Relaxed structures from a DFT study of Ta on Si's site at the 90° Shockley partial in Si (Fd-3m)

They can include metastable forms and reference structures, such as a clean host or a free molecule. Learned potentials proposed many of the starting structures, and made any amorphous part.

The defect in the dipole's cell (Si575Ta, net moment 1 μB), relaxed in r2SCAN:
576
Lattice="18.8602 -18.9094 0.0129 21.0645 18.9094 -0.0214 0 0 15.3992" pbc="T T T"
Si 19.637 -16.152 0.034
Si 21.825 -15.353 0.029
Si 15.067 -12.99 0.027
Si 21.731 -12.998 0.018
Si 17.29 -12.2 0.026
Si 23.915 -12.175 0.012
Si 10.549 -9.865 0.027
Si 17.26 -9.834 0.017
Si 23.882 -9.838 0.003
Si 19.486 -9.05 0.011
Si 12.784 -9.05 0.005
Si 19.519 -6.689 0.007
Si 8.258 -5.884 0.017
Si 15.07 -5.893 0.006
Si 34.8 -3.625 0.033
Si 8.184 -3.511 0.006
Si 15.169 -3.527 0.002
Si 30.39 -2.888 0.012
Si 3.676 -2.758 0.032
Si 17.443 -2.753 -0.002
Si 17.746 -0.404 0.006
Si 36.648 -0.434 0.035
Si 20.265 2.749 -0.003
Si 34.001 2.724 0.042
Si 7.34 2.79 0.005
Si 13.746 2.895 0.013
Si 22.516 3.541 -0.004
Si 15.956 3.607 0.001
Si 36.218 3.555 0.021
Si 29.363 5.828 0.027
Si 16.015 5.943 0.003
Si 22.62 5.901 -0.002
Si 31.609 6.642 0.019
Si 18.226 6.713 -0.002
Si 24.865 6.675 0.002
Si 24.893 9.043 0.004
Si 18.245 9.06 0.004
Si 13.842 9.83 0.019
Si 20.454 9.849 0
Si 27.128 9.826 0.017
Si 13.815 12.166 0.035
Si 20.418 12.205 0.005
Si 27.101 12.202 0.008
Si 16.009 12.945 0.004
Si 22.628 12.994 0.003
Si 22.531 15.352 0.009
Si 18.098 16.122 0.018
Si 3.348 -0.399 0.096
Si 1.082 0.396 0.053
Si 7.63 0.427 0.08
Si 34.413 0.383 0.071
Si 29.342 3.433 0.053
Si 13.351 0.614 0.26
Ta 31.84 -0.913 0.37
Si 11.138 0.617 1.256
Si 11.719 -3.423 1.809
Si 27.801 -0.454 1.822
Si 23.342 0.385 1.841
Si 10.58 2.868 1.759
Si 18.423 -12.984 1.948
Si 25.027 -12.956 1.923
Si 20.63 -12.196 1.941
Si 13.895 -9.856 1.938
Si 20.596 -9.84 1.934
Si 27.191 -9.811 1.898
Si 16.134 -9.057 1.944
Si 29.412 -9.078 1.914
Si 22.803 -9.043 1.93
Si 29.406 -6.752 1.912
Si 16.168 -6.681 1.941
Si 22.833 -6.692 1.924
Si 9.434 -6.636 1.937
Si 18.415 -5.903 1.933
Si 25.048 -5.913 1.911
Si 11.686 -5.822 1.874
Si 25.141 -3.559 1.912
Si 18.522 -3.54 1.933
Si 27.356 -2.787 1.932
Si 33.731 -2.8 1.947
Si 14.057 -2.699 1.906
Si 20.774 -2.749 1.918
Si 21.063 -0.398 1.899
Si 37.709 0.412 1.945
Si 23.632 2.736 1.905
Si 4.076 2.762 1.944
Si 16.97 2.758 1.929
Si 19.196 3.548 1.924
Si 25.927 3.481 1.899
Si 6.228 3.61 1.909
Si 12.713 3.731 1.917
Si 32.731 5.799 1.942
Si 19.298 5.903 1.923
Si 25.993 5.86 1.913
Si 12.735 6.038 1.924
Si 14.948 6.743 1.927
Si 21.523 6.697 1.922
Si 8.346 6.774 1.858
Si 28.267 9.027 1.941
Si 14.949 9.072 1.936
Si 21.554 9.057 1.927
Si 23.78 9.845 1.927
Si 17.149 9.85 1.929
Si 17.112 12.193 1.935
Si 23.753 12.21 1.931
Si 19.305 12.988 1.933
Si 25.977 13.008 1.933
Si 19.21 15.339 1.942
Si 21.394 16.145 1.934
Si 21.079 18.504 1.945
Si 16.322 -16.136 1.961
Si 18.525 -15.341 1.96
Si 13.902 -12.247 1.953
Si 9.43 -9.041 1.951
Si 31.583 -5.91 1.96
Si 4.83 -3.535 1.959
Si 31.509 -3.544 2.012
Si 7.054 -2.706 1.964
Si 14.532 -0.371 2.006
Si 4.478 0.415 2.015
Si 16.751 0.403 1.953
Si 30.432 2.55 1.987
Si 32.735 3.383 1.959
Si 28.252 6.627 1.961
Si 33.481 -0.431 2.127
Si 6.791 -0.34 2.115
Si 30.138 0.155 2.102
Si 11.234 -0.341 3.464
Si 26.603 0.341 3.688
Si 9.469 3.684 3.694
Si 26.089 -9.069 3.83
Si 26.093 -6.743 3.835
Si 12.791 -6.63 3.829
Si 28.308 -6.039 3.838
Si 21.748 -5.899 3.847
Si 28.332 -3.735 3.838
Si 21.853 -3.544 3.84
Si 24.08 -2.755 3.829
Si 10.657 -2.647 3.756
Si 24.358 -0.406 3.78
Si 20.278 2.749 3.844
Si 27.011 2.675 3.847
Si 13.687 2.784 3.822
Si 22.53 3.538 3.83
Si 15.903 3.556 3.849
Si 15.992 5.909 3.85
Si 22.631 5.902 3.839
Si 9.451 6.009 3.76
Si 18.208 6.691 3.847
Si 24.879 6.679 3.835
Si 11.643 6.777 3.844
Si 18.235 9.041 3.849
Si 11.637 9.099 3.845
Si 24.91 9.056 3.845
Si 13.844 9.853 3.85
Si 19.647 -16.142 3.886
Si 21.833 -15.341 3.88
Si 15.082 -12.984 3.874
Si 21.735 -12.99 3.867
Si 17.302 -12.196 3.873
Si 23.927 -12.193 3.857
Si 10.547 -9.872 3.87
Si 23.89 -9.851 3.851
Si 17.269 -9.835 3.864
Si 19.492 -9.052 3.859
Si 12.775 -9.03 3.854
Si 19.524 -6.693 3.853
Si 15.054 -5.867 3.864
Si 8.32 -5.803 3.87
Si 34.796 -3.592 3.892
Si 15.128 -3.49 3.867
Si 8.307 -3.387 3.861
Si 3.653 -2.764 3.876
Si 17.423 -2.741 3.859
Si 3.332 -0.403 3.885
Si 17.73 -0.392 3.911
Si 36.721 -0.399 3.899
Si 1.098 0.407 3.873
Si 13.433 0.426 3.898
Si 20.004 0.397 3.855
Si 34.02 2.765 3.88
Si 7.295 2.893 3.861
Si 29.353 3.369 3.928
Si 36.241 3.566 3.865
Si 29.368 5.785 3.897
Si 31.609 6.632 3.865
Si 20.444 9.838 3.852
Si 27.149 9.86 3.856
Si 13.819 12.191 3.861
Si 20.411 12.194 3.856
Si 27.144 12.252 3.853
Si 16.011 12.973 3.862
Si 22.618 12.986 3.854
Si 22.517 15.344 3.858
Si 18.103 16.146 3.866
Si 30.46 -2.859 4.013
Si 34.508 0.443 3.974
Si 7.7 0.603 4.132
Si 29.959 -0.592 4.442
Si 9.906 0.607 5.127
Si 27.748 -0.601 5.477
Si 10.446 2.852 5.627
Si 11.708 -3.433 5.741
Si 27.314 -2.879 5.739
Si 23.333 0.398 5.726
Si 25.889 3.514 5.749
Si 12.66 3.585 5.749
Si 8.357 6.748 5.71
Si 16.317 -16.139 5.821
Si 18.521 -15.345 5.815
Si 18.421 -12.987 5.802
Si 25.023 -12.944 5.796
Si 13.943 -12.199 5.798
Si 20.629 -12.2 5.795
Si 13.916 -9.824 5.779
Si 20.591 -9.845 5.787
Si 27.194 -9.828 5.751
Si 22.799 -9.054 5.775
Si 29.399 -9.063 5.782
Si 9.428 -9.048 5.794
Si 16.151 -9.042 5.787
Si 16.181 -6.676 5.779
Si 22.821 -6.707 5.772
Si 29.398 -6.741 5.785
Si 9.432 -6.646 5.791
Si 31.602 -5.994 5.823
Si 18.426 -5.901 5.777
Si 25.033 -5.935 5.76
Si 11.679 -5.83 5.767
Si 25.102 -3.598 5.757
Si 4.814 -3.55 5.792
Si 18.534 -3.542 5.772
Si 33.705 -2.79 5.81
Si 7.024 -2.708 5.779
Si 14.017 -2.694 5.815
Si 20.785 -2.748 5.765
Si 21.085 -0.399 5.765
Si 33.449 -0.425 5.835
Si 4.311 0.408 5.842
Si 16.595 0.408 5.835
Si 37.782 0.419 5.813
Si 23.612 2.749 5.76
Si 4.078 2.773 5.794
Si 16.958 2.75 5.774
Si 19.193 3.54 5.765
Si 32.859 3.523 5.822
Si 6.235 3.63 5.805
Si 12.703 5.931 5.753
Si 19.296 5.9 5.77
Si 25.979 5.882 5.764
Si 32.785 5.893 5.793
Si 28.237 6.648 5.789
Si 14.912 6.71 5.768
Si 21.524 6.688 5.765
Si 21.554 9.048 5.773
Si 28.26 9.039 5.78
Si 14.928 9.055 5.774
Si 17.139 9.825 5.772
Si 23.78 9.833 5.771
Si 17.114 12.169 5.775
Si 23.748 12.199 5.775
Si 19.304 12.986 5.782
Si 25.968 12.995 5.776
Si 19.212 15.341 5.789
Si 21.402 16.146 5.788
Si 21.154 18.515 5.806
Si 31.577 -3.674 5.879
Si 6.522 -0.373 5.893
Si 14.271 -0.333 5.942
Si 30.642 2.671 5.87
Si 31.244 0.363 6.142
Si 9.811 -0.373 7.314
Si 26.776 0.33 7.483
Si 10.406 -2.681 7.6
Si 24.457 -0.408 7.608
Si 27.026 2.69 7.646
Si 9.464 3.674 7.587
Si 9.441 5.996 7.636
Si 19.646 -16.146 7.743
Si 21.833 -15.345 7.733
Si 15.073 -12.989 7.73
Si 21.74 -12.988 7.72
Si 17.294 -12.197 7.727
Si 23.924 -12.16 7.713
Si 10.547 -9.859 7.724
Si 17.262 -9.832 7.717
Si 23.898 -9.819 7.704
Si 12.783 -9.048 7.705
Si 19.488 -9.048 7.711
Si 26.105 -9.039 7.676
Si 12.813 -6.663 7.679
Si 19.519 -6.688 7.706
Si 26.125 -6.699 7.685
Si 8.257 -5.883 7.715
Si 15.069 -5.892 7.705
Si 21.747 -5.899 7.697
Si 28.337 -5.932 7.703
Si 28.38 -3.587 7.705
Si 34.808 -3.633 7.707
Si 8.182 -3.51 7.705
Si 15.168 -3.526 7.701
Si 21.855 -3.54 7.693
Si 3.675 -2.759 7.736
Si 17.441 -2.752 7.695
Si 24.091 -2.751 7.677
Si 17.75 -0.403 7.7
Si 36.729 -0.409 7.725
Si 19.993 0.399 7.673
Si 34.519 0.377 7.726
Si 20.265 2.749 7.693
Si 34.018 2.715 7.749
Si 7.339 2.789 7.706
Si 13.747 2.895 7.709
Si 29.334 3.434 7.72
Si 22.516 3.54 7.686
Si 15.955 3.608 7.694
Si 36.228 3.556 7.732
Si 29.361 5.831 7.711
Si 16.015 5.945 7.692
Si 22.62 5.899 7.693
Si 11.646 6.738 7.674
Si 18.226 6.714 7.695
Si 24.865 6.673 7.692
Si 31.606 6.65 7.711
Si 24.892 9.041 7.699
Si 11.642 9.059 7.677
Si 18.244 9.062 7.701
Si 13.848 9.822 7.71
Si 20.454 9.848 7.699
Si 27.127 9.826 7.706
Si 13.825 12.152 7.734
Si 20.418 12.204 7.707
Si 27.1 12.203 7.702
Si 16.017 12.942 7.697
Si 22.628 12.992 7.705
Si 22.53 15.351 7.713
Si 18.103 16.135 7.714
Si 30.594 -2.859 7.838
Si 3.36 -0.398 7.815
Si 1.103 0.402 7.79
Si 7.626 0.427 7.782
Si 13.352 0.612 7.958
Si 31.132 -0.614 8.328
Si 11.139 0.615 8.953
Si 33.296 -0.613 9.446
Si 11.72 -3.421 9.508
Si 27.587 -0.426 9.532
Si 23.325 0.39 9.539
Si 10.58 2.865 9.457
Si 25.023 -12.962 9.623
Si 20.628 -12.198 9.642
Si 13.89 -9.859 9.637
Si 20.595 -9.842 9.633
Si 27.183 -9.825 9.597
Si 16.13 -9.06 9.643
Si 29.401 -9.104 9.612
Si 9.428 -9.037 9.649
Si 22.803 -9.043 9.629
Si 29.394 -6.785 9.612
Si 16.165 -6.683 9.641
Si 22.83 -6.692 9.621
Si 9.433 -6.633 9.636
Si 18.411 -5.905 9.632
Si 25.045 -5.911 9.609
Si 11.686 -5.82 9.573
Si 25.136 -3.558 9.607
Si 18.515 -3.54 9.63
Si 33.736 -2.901 9.649
Si 27.352 -2.786 9.629
Si 14.058 -2.697 9.606
Si 20.765 -2.749 9.612
Si 21.052 -0.398 9.597
Si 23.621 2.74 9.602
Si 4.077 2.759 9.647
Si 16.97 2.761 9.626
Si 19.198 3.548 9.622
Si 25.912 3.49 9.593
Si 6.228 3.606 9.611
Si 12.714 3.727 9.615
Si 32.717 5.805 9.635
Si 19.298 5.904 9.622
Si 25.986 5.868 9.61
Si 12.736 6.033 9.621
Si 28.243 6.642 9.643
Si 14.952 6.731 9.621
Si 21.524 6.694 9.62
Si 8.341 6.763 9.557
Si 28.262 9.037 9.632
Si 14.955 9.055 9.627
Si 21.554 9.054 9.626
Si 17.15 9.848 9.629
Si 23.78 9.841 9.625
Si 17.112 12.192 9.636
Si 23.753 12.207 9.632
Si 19.304 12.989 9.634
Si 25.977 13.004 9.632
Si 19.199 15.34 9.642
Si 21.387 16.142 9.639
Si 16.319 -16.147 9.671
Si 18.521 -15.345 9.665
Si 18.42 -12.988 9.65
Si 13.893 -12.252 9.651
Si 31.588 -6.028 9.695
Si 4.83 -3.539 9.661
Si 7.054 -2.708 9.665
Si 14.537 -0.37 9.704
Si 4.483 0.413 9.731
Si 16.757 0.405 9.65
Si 37.683 0.399 9.687
Si 30.371 2.653 9.708
Si 32.722 3.388 9.651
Si 21.065 18.5 9.672
Si 31.569 -3.708 9.764
Si 6.794 -0.341 9.822
Si 29.776 0.348 9.94
Si 11.237 -0.341 11.163
Si 26.514 0.367 11.443
Si 9.47 3.677 11.393
Si 23.885 -9.855 11.55
Si 26.084 -9.076 11.528
Si 26.084 -6.749 11.532
Si 12.791 -6.628 11.528
Si 28.299 -6.05 11.529
Si 21.738 -5.906 11.544
Si 28.326 -3.742 11.532
Si 21.836 -3.55 11.533
Si 24.058 -2.759 11.519
Si 10.658 -2.647 11.457
Si 24.296 -0.405 11.502
Si 34.173 0.331 11.494
Si 20.277 2.75 11.545
Si 13.688 2.784 11.523
Si 22.529 3.538 11.534
Si 15.905 3.555 11.55
Si 22.63 5.902 11.541
Si 9.449 6.001 11.458
Si 18.209 6.69 11.548
Si 24.878 6.679 11.538
Si 11.642 6.764 11.542
Si 11.635 9.081 11.543
Si 24.91 9.056 11.546
Si 19.643 -16.148 11.589
Si 21.83 -15.345 11.582
Si 15.055 -13.015 11.573
Si 21.73 -12.995 11.567
Si 17.28 -12.217 11.571
Si 23.923 -12.198 11.557
Si 10.545 -9.867 11.57
Si 17.257 -9.851 11.563
Si 19.482 -9.062 11.557
Si 12.774 -9.028 11.553
Si 19.515 -6.702 11.551
Si 15.054 -5.867 11.564
Si 8.321 -5.804 11.571
Si 34.792 -3.612 11.606
Si 15.129 -3.489 11.567
Si 8.309 -3.389 11.562
Si 3.65 -2.769 11.578
Si 17.423 -2.739 11.559
Si 3.322 -0.409 11.595
Si 17.731 -0.389 11.613
Si 36.514 -0.423 11.559
Si 1.083 0.4 11.59
Si 13.436 0.426 11.597
Si 20.006 0.397 11.561
Si 26.973 2.701 11.555
Si 33.963 2.706 11.563
Si 7.297 2.888 11.561
Si 29.295 3.456 11.636
Si 36.196 3.525 11.56
Si 29.343 5.843 11.596
Si 15.993 5.908 11.551
Si 31.601 6.639 11.564
Si 18.234 9.041 11.551
Si 13.856 9.793 11.557
Si 20.444 9.837 11.552
Si 27.149 9.858 11.556
Si 13.839 12.109 11.576
Si 20.409 12.193 11.557
Si 27.145 12.25 11.553
Si 16.007 12.953 11.571
Si 22.617 12.983 11.555
Si 22.513 15.34 11.559
Si 18.085 16.143 11.569
Si 30.467 -2.893 11.692
Si 7.708 0.6 11.833
Si 29.905 -0.631 12.102
Si 9.912 0.607 12.828
Si 27.71 -0.626 13.176
Si 10.448 2.851 13.328
Si 27.185 -9.842 13.448
Si 25.063 -3.614 13.444
Si 11.71 -3.432 13.441
Si 27.267 -2.907 13.419
Si 8.353 6.737 13.407
Si 16.289 -16.157 13.512
Si 18.5 -15.361 13.509
Si 18.406 -13.001 13.499
Si 25.019 -12.951 13.495
Si 13.93 -12.209 13.495
Si 20.616 -12.212 13.493
Si 20.581 -9.856 13.485
Si 13.91 -9.831 13.477
Si 22.788 -9.065 13.473
Si 29.391 -9.085 13.476
Si 9.428 -9.048 13.498
Si 16.146 -9.048 13.485
Si 29.38 -6.769 13.475
Si 16.179 -6.68 13.478
Si 22.806 -6.718 13.469
Si 9.433 -6.646 13.492
Si 31.591 -6.053 13.498
Si 25.015 -5.951 13.455
Si 18.423 -5.904 13.476
Si 11.68 -5.83 13.467
Si 4.815 -3.554 13.492
Si 18.532 -3.544 13.472
Si 33.663 -2.83 13.538
Si 7.025 -2.71 13.479
Si 14.019 -2.693 13.516
Si 20.783 -2.75 13.468
Si 21.078 -0.4 13.48
Si 4.318 0.405 13.538
Si 16.595 0.409 13.538
Si 23.322 0.399 13.461
Si 37.643 0.388 13.478
Si 30.573 2.733 13.541
Si 4.077 2.769 13.493
Si 16.958 2.752 13.477
Si 23.607 2.75 13.47
Si 19.193 3.54 13.468
Si 25.881 3.52 13.474
Si 32.828 3.502 13.507
Si 6.235 3.624 13.503
Si 12.661 3.584 13.45
Si 12.704 5.929 13.456
Si 19.296 5.899 13.471
Si 25.975 5.888 13.475
Si 32.771 5.88 13.49
Si 14.915 6.698 13.478
Si 21.525 6.687 13.468
Si 28.23 6.662 13.509
Si 14.933 9.038 13.492
Si 21.554 9.048 13.474
Si 28.257 9.048 13.489
Si 17.139 9.822 13.478
Si 23.78 9.832 13.473
Si 17.112 12.166 13.483
Si 23.748 12.197 13.476
Si 19.299 12.986 13.481
Si 25.97 12.992 13.477
Si 19.206 15.342 13.486
Si 21.393 16.145 13.486
Si 21.068 18.505 13.488
Si 31.537 -3.746 13.574
Si 33.314 -0.461 13.558
Si 6.527 -0.376 13.592
Si 14.271 -0.332 13.643
Si 30.945 0.418 13.869
Si 9.814 -0.373 15.014
Si 26.834 0.307 15.224
Si 10.407 -2.681 15.3
Si 24.491 -0.414 15.323
Si 9.465 3.675 15.287
Si 9.441 5.998 15.337
Si 26.085 -9.069 15.373
Si 12.814 -6.664 15.378
Si 26.088 -6.741 15.381
Si 28.292 -6.004 15.393
Si 21.747 -5.9 15.398
Si 28.254 -3.687 15.389
Si 21.856 -3.541 15.395
Si 24.093 -2.753 15.382
Si 19.987 0.399 15.384
Si 27.041 2.677 15.353
Si 11.645 6.74 15.375
Si 11.639 9.062 15.379
